DFT results

Calculations on the (110) surface of ClFeO2Sr (space group C2/m) (10.8 Å thick film) with HSE (remark: not the ground state) yield a surface energy per unit area of 0.67 J m-2.
With GGA-PBEsol, we obtain for the (101) surface of CaLaCo4P4 (space group P4/mmm) (3.5 Å film) a surface energy per unit area of 1.55 J m-2.
Calculations on the (11-20) surface of Ni3C (nickel carbide) (space group P6322) (6.8 Å thick film) with r²SCAN yield a surface energy per unit area of 2.47 J m-2.
Calculations on the (010) surface of HfP6Y5 (space group C2/m) (17.6 Å thick film) with LDA (remark: doubtful: it includes the strain energy of another functional's geometry) yield a surface energy per unit area of 1.67 J m-2.
Calculations on the (100) surface of Au6Sn3Bi (space group Cmc21) (9.3 Å film) with LDA (remark: doubtful: it includes the strain energy of another functional's geometry) yield a surface energy per unit area of 0.70 J m-2.
With SOGGA, we obtain for the (110) surface of Fe2HfF8 (space group I-42m) (3.5 Å film) (remark: doubtful: it includes the strain energy of another functional's geometry) a surface energy per unit area of 0.64 J m-2.
Calculations on the (100) surface of C4Ti3W (space group I4/mmm) (10.7 Å thick film) with HSE (remark: doubtful: it includes the strain energy of another functional's geometry) yield a surface energy per unit area of 1.67 J m-2.
With PET-MAD-S 1.6 (machine-learned potential), we obtain for the (101) surface of IrRh2Ta3 (space group P4/mmm) (5.5 Å thick film) a surface energy per unit area of 2.87 J m-2.
With LDA, we obtain for the (001) surface of oP10-chromium tetraboride (8.5 Å thick film) (remark: doubtful: it includes the strain energy of another functional's geometry) a surface energy per unit area of 3.60 J m-2.
Calculations on the (010) surface of Y2ScAlN4 (space group C2/m) (6.5 Å film) with GGA-PBEsol (remark: doubtful: the cells may differ in a second way, such as a distortion that only some of them made, so their differences needn't come from the stated change) yield a surface energy per unit area of 1.97 J m-2.
Calculations on the (100) surface of Cu8Pt2Rh (space group C2/m) (12.7 Å thick film) with GGA-PBEsol yield a surface energy per unit area of 2.30 J m-2.
With HSE, we obtain for the (110) surface of thortveitite-type scandium pyrogermanate (space group C2/m) (10.3 Å thick film) a surface energy per unit area of 0.87 J m-2.
With HSE, we obtain for the (110) surface of Se4Ti3 (space group C2/m) (10.0 Å thick film) (remark: doubtful: it includes the strain energy of another functional's geometry) a surface energy per unit area of 0.62 J m-2.
With PET-OMat-S (machine-learned potential), we obtain for the (11-20) surface of BaIr (space group P63/mmc) (10.5 Å thick film) a surface energy per unit area of 0.60 J m-2.
With LDA, we obtain for the (100) surface of AgCaSr (space group I4mm) (7.6 Å thick film) a surface energy per unit area of 0.88 J m-2.
Calculations on the (001) surface of AuPd2Zr2 (space group Cmcm) (4.9 Å thick film) with BEEF-vdW (remark: doubtful: it includes the strain energy of another functional's geometry) yield a surface energy per unit area of 1.43 J m-2.
Calculations on the (100) surface of Sr2GaSbP (space group P21/m) (20.9 Å film) with GGA-PBEsol yield a surface energy per unit area of 0.35 J m-2.
With r²SCAN, we obtain for the (11-20) surface of Ti4InGeN2 (space group P-6m2) (6.0 Å film) a surface energy per unit area of 1.89 J m-2.
With r²SCAN+SOC, we obtain for the (100) surface of Ga2LaPdSi (space group Imm2) (12.5 Å thick film) a surface energy per unit area of 1.19 J m-2.
With BLYP, we obtain for the (110) surface of BrClPb (space group Pnma) (5.9 Å thick film) (remark: doubtful: it includes the strain energy of another functional's geometry) a surface energy per unit area of 0.01 J m-2.
Calculations on the (010) surface of ordered WGe0.5Si1.5 (space group Immm) (11.9 Å thick film) with HSE (remark: doubtful: it includes the strain energy of another functional's geometry) yield a surface energy per unit area of 2.52 J m-2.
Calculations on the (100) surface of AgAuMn (space group I4mm) (6.6 Å thick film) with r²SCAN (remark: doubtful: it includes the strain energy of another functional's geometry) yield a surface energy per unit area of 1.30 J m-2.
Calculations on the (010) surface of B4Mo2NbV (space group Amm2) (7.9 Å thick film) with r²SCAN yield a surface energy per unit area of 4.10 J m-2.
With GGA-PBEsol, we obtain for the (10-10) surface of GeMn2 (space group P63/mmc) (7.1 Å thick film) a surface energy per unit area of 2.02 J m-2.
With HSE, we obtain for the (11-20) surface of O6RuTeTl (space group P312) (5.3 Å thick film) (remark: doubtful: it includes the strain energy of another functional's geometry) a surface energy per unit area of 0.57 J m-2.
Calculations on the (110) surface of half-Heusler GaLiSi (22.6 Å thick film) with r²SCAN yield a surface energy per unit area of 1.05 J m-2.
Calculations on the (11-20) surface of PdAu3Sn6 (space group P3m1) (4.5 Å film) with r²SCAN yield a surface energy per unit area of 0.58 J m-2.
Calculations on the (101) surface of Ga4ScV2 (space group I4/mmm) (4.0 Å thick film) with LDA (remark: doubtful: it includes the strain energy of another functional's geometry) yield a surface energy per unit area of 1.71 J m-2.
With optB88-vdW, we obtain for the (100) surface of AuPd (space group Pmma) (11.7 Å thick film) (remark: doubtful: it includes the strain energy of another functional's geometry) a surface energy per unit area of 1.28 J m-2.
Calculations on the (100) surface of Rb2PtAs2 (space group Cmcm) (6.6 Å film) with PET-OMat-S (machine-learned potential) yield a surface energy per unit area of 0.10 J m-2.
Calculations on the (10-10) surface of CuMg3Y3Zn2 (space group P-62m) (6.4 Å thick film) with r²SCAN yield a surface energy per unit area of 1.29 J m-2.
Calculations on the (010) surface of CuV9 (space group Cmmm) (7.9 Å thick film) with r²SCAN+rVV10 yield a surface energy per unit area of 2.78 J m-2.